Simulation summary

Compound & Symmetry & Theory & Result \\
\hline
CdIn2Cl6 & P312 & r2SCAN+rVV10 & density 3.52 g cm⁻³; formation energy with respect to competing phases 20 meV/atom; atomization energy per atom 2.95 eV per atom \\
CsHgF4 & C2/c & HSE06 & calculated smallest direct gap 3.02 eV \\